Simulation summary

| Formula | Functional | Result |
|---|---|---|
| the reaction CH3N(CH3)CH2CHN(CH3)CH3* → CH3N(CH3)CH2CN(CH3)CH3* + H* on Al/Ni-terminated NiAl(110) | rev-vdW-DF2 | transition-state C–H bond length for the bond being broken 1.69 Å; ν‡ (magnitude of the imaginary frequency, fixed slab) 821 cm^-1; Bader charge on the adsorbate in the transition state (net) -1.15 e; E_ZPE(TS) − E_ZPE(IS) -0.16 eV |
| the reaction CH2CHCCH* + O* → CHCHCCH* + OH* on Rh(211) | rev-vdW-DF2 | transition-state C–H bond length for the bond being broken 1.46 Å; r(H···O) of the newly forming bond in the transition structure 1.18 Å; ν‡ (magnitude of the imaginary frequency, fixed slab) 1247 cm^-1; Bader charge on the adsorbate in the transition state (net) -1.10 e; E_ZPE(TS) − E_ZPE(IS) -0.16 eV |